| crystal | symmetry | method | computed bandgap energy [eV] | observed |
|---|---|---|---|---|
| monoclinic CsRb2AgF6 | No. 14 | DFT-r2SCAN | 1.48 | - |
| orthorhombic Ce2RhN3 | No. 71 | DFT-HSE06 | 0.00 | - |
| layered monoclinic germanium(IV) sulfide | - | DFT-HSE06 | 3.47 | GeS2 (amorphous): optical gap = 3.07 eV (298 K, Tauc gap) |
| TlCr(SeO4)2 | P-3 | DFT-r2SCAN | 2.81 | - |